{"compound": "V3S5", "space_group": "P-1, No. 2", "system": "W_V center (site 2 of 4), substitution level 1/12", "method": "BEEF-vdW", "density of states within about 0.4 eV of the Fermi energy [states/eV per atom]": 0.547, "spin polarization around the Fermi energy [%]": 11.63, "total spin moment per cell [μ_B]": 5.989, "largest on-site spin moment [μ_B]": 1.554}
{"compound": "ZnNiIrTa", "space_group": "I-4m2, No. 119", "system": "Pt_Ir center, substitution level 1/8", "method": "LDA", "density of states within about 0.4 eV of the Fermi energy [states/eV per atom]": 0.629}
{"compound": "BiSnBa2O6", "space_group": "Fm-3m, No. 225", "system": "Zr_Sn center, substitution level 1/4", "method": "HISS", "density of states within about 0.4 eV of the Fermi energy [states/eV per atom]": 0.150}
{"compound": "SnInAu4Sb2", "space_group": "Fmmm, No. 69", "method": "WC", "density of states within about 0.4 eV of the Fermi energy [states/eV per atom]": 0.435}
{"compound": "NiPtSn", "space_group": "P21/m", "method": "r2SCAN", "density of states within about 0.4 eV of the Fermi energy [states/eV per atom]": 0.553}
{"compound": "Pd7YSi2", "space_group": "I4/mmm, No. 139", "method": "LDA", "density of states within about 0.4 eV of the Fermi energy [states/eV per atom]": 0.302}
{"compound": "HfRh4Ga3", "space_group": "P4/mmm", "method": "r2SCAN", "density of states within about 0.4 eV of the Fermi energy [states/eV per atom]": 0.341}
{"compound": "Mg2Pd5P2", "space_group": "P4/mmm", "system": "Ag substituting for Pd (14-fold site), 1 in 20", "method": "r2SCAN-L", "density of states within about 0.4 eV of the Fermi energy [states/eV per atom]": 0.235}